DFT results

We ran ωB97M-V/SMD//B3LYP-D4 on SiH2(OH)-SiH2CH3(aq) (reactant, before attack at the bond written as a dash) and found that its WBI(Si–Si_leaving) is 0.95, its IAO charge on the central Si atom is 0.85 e, its IAO partial charge of the leaving silicon atom is 0.59 e, its highest occupied MO energy is -9.554 eV and its LUMO energy level (E_LUMO, potentially a diffuse state) is 0.855 eV.

When the intermediate in the aqueous oxidation of the Si-Si bond of SiH2-SiH2 in the ring SiH2(SiH2)4 (a cluster model of amorphous silicon) by HO2⁻ (3 further explicit waters, etchant at 1 mol/L, multistep oxidation; at this point: adduct) is calculated with ωB97M-V/SMD//B3LYP-D4, the WBI(Si–Si_leaving) is 0.96, the IAO charge on the central Si atom is 0.39 e, the IAO partial charge of the leaving silicon atom is 0.19 e and the bond order (Wiberg) of the new Si–O linkage is 0.32.

We ran ωB97M-V/SMD//B3LYP-D4 on the transition state in the aqueous oxidation of the Si-Si bond of SiH3-SiH3 (a cluster model of silicon) by peracetic acid with HF (3 further explicit waters, etchant at 1 mol/L, its parts already together, one-step oxidation; at this point: 2 Si-O bonds form, Si-Si breaks, O-O breaks and 4 H transfers) and found that its WBI(Si–Si_leaving) is 0.78, its IAO charge on the central Si atom is 0.60 e, its IAO partial charge of the leaving silicon atom is 0.34 e and its Wiberg index of the developing Si···O bond is 0.40.

We ran ωB97M-V/SMD//B3LYP-D4 on the transition state in the aqueous cleavage of the Si-Si bond of SiH2(SiH3)-SiH3 (a cluster model of silicon) by HF with H3O⁺ (3 further explicit waters, etchant at 1 mol/L, its parts already together, direct path with no adduct; at this point: Si-F forms, Si-Si breaks and 3 H transfers) and found that its WBI(Si–Si_leaving) is 0.30, its IAO charge on the central Si atom is 0.77 e, its IAO partial charge of the leaving silicon atom is -0.07 e and its Wiberg index of the developing Si···F bond is 0.48.

We ran ωB97M-V/SMD//B3LYP-D4 on the first transition state in the aqueous oxidation of the Si-Si bond of SiH3-SiH3 (a cluster model of silicon) by H2O2 (3 further explicit waters, etchant at 1 mol/L, multistep oxidation; at this point: Si-O forms and 2 H transfers) and found that its WBI(Si–Si_leaving) is 0.99, its IAO charge on the central Si atom is 0.47 e, its IAO partial charge of the leaving silicon atom is 0.35 e and its Wiberg index of the developing Si···O bond is 0.23.

When the first transition state in the aqueous cleavage of the Si-Si bond of Si(OSiH3)3-SiH3 (a cluster model of silicon under its native oxide) by F⁻ (3 further explicit waters, etchant at 1 mol/L, associative path; at this point: Si-F forms) is calculated with ωB97M-V/SMD//B3LYP-D4, the WBI(Si–Si_leaving) is 0.90, the IAO charge on the central Si atom is 1.50 e, the IAO partial charge of the leaving silicon atom is 0.34 e and the Wiberg index of the developing Si···F bond is 0.18.

When the transition state in the aqueous cleavage of the Si-Si bond of Si(SiH3)F2-SiH3 (a cluster model of silicon) by HF (1 further explicit water, etchant at 1 mol/L, direct path with no adduct; at this point: Si-F forms, Si-Si breaks and 2 H transfers) is calculated with ωB97M-V/SMD//B3LYP-D4, the WBI(Si–Si_leaving) is 0.49, the IAO charge on the central Si atom is 1.47 e, the IAO partial charge of the leaving silicon atom is -0.05 e and the Wiberg index of the developing Si···F bond is 0.59.

When Si(SiH3)(OH)2-SiH3(aq) (reactant, before attack at the bond written as a dash) is calculated with ωB97M-V/SMD//B3LYP-D4, the WBI(Si–Si_leaving) is 0.93, the IAO charge on the central Si atom is 1.08 e, the IAO partial charge of the leaving silicon atom is 0.33 e, the highest occupied MO energy is -9.265 eV and the LUMO energy level (E_LUMO, potentially a diffuse state) is 0.773 eV.